With PBEsol, we obtain for an atomically thin sheet of Sb2SeTe2 an IP of 4.94 eV.
Calculations on Ge2HfTiO6 in Fm-3m with LDA yield a m_e* of 0.27 m₀.
With PBEsol+D3(BJ), we obtain for tetragonal SnCdSe2 in P4/mmm (remark: without LO-TO splitting) a top zone-centre optical mode of 145 cm^-1.
With PBE, we obtain for hexagonal Hf3CN2 in P6_322 a computed E_gap of 0.00 eV.
With optB88-vdW, we obtain for L12 Pd3Fe in Pm-3m (remark: doubtful) a mean Fermi speed of 2.768 10⁵ m/s.
With TPSS, we obtain for tetragonal silica (SiO2) in I4_1/amd (+3% biaxial strain in the (100) plane) a computed E_gap of 5.95 eV. Experimentally, unstrained SiO2 (phase not stated) has a band gap of 9.0 eV (indirect).
With PBE+SOC, we obtain for cubic diamond (carbon) a computed E_gap of 4.12 eV. When C (Fd-3m) is measured, the band gap is 5.5 eV (diamond, 300 K).
Calculations on rhombohedral CoAg2Cu2 in R3m (+1.5% biaxial strain in the (0001) plane) with PBE yield a N(E) within ~0.2 eV of E_F of 0.596 states/eV per atom, a spin polarization ratio near the Fermi energy of -51.43 % and a largest local spin magnetic moment μ_spin of 1.702 μB.
With MEAM (force field), we obtain for hexagonal LiMg2 in P6_3/mmc (+1% uniaxial strain along [0001]) a volume of 21.8 Å^3/atom.
Calculations on cubic TaNb in Pm-3m with PBEsol yield a density of 12.95 g/cm3, a ⟨d_NN⟩ of 2.836 angstrom, a cell parameter a of 3.275 angstrom and an average distance from the Nb site to its 8 nearest neighbors of 2.836 angstrom.
Calculations on monoclinic CdHg2Zn3O6 in Cm (+3% biaxial strain in the (100) plane) with TPSS yield a volume of 14.9 Å^3/atom.
Calculations on tetragonal Ga4Sb3Bi in P-4m2 with PBE (remark: doubtful) yield a Voigt–Reuss–Hill shear modulus of 20.35 GPa, an isotropic Young's modulus in the Voigt–Reuss–Hill (VRH) scheme of 52.64 GPa, a stiffness matrix element C11 of 78.88 GPa, a stiffness matrix element C12 of 16.60 GPa, a stiffness matrix element C13 of 32.14 GPa and a stiffness matrix element C33 of 62.85 GPa.